Computed values

crystal & method & remark & Schottky barrier height for electrons [eV] & Schottky barrier height for holes [eV] \\
\hline
1L-WSi$_2$N$_4$ in contact with Pt(111) & r2SCAN+rVV10 with HSE06 band edges & this method failed a lab check: a barrier's change between two contacts, against spectra & 2.01 & 0.681 \\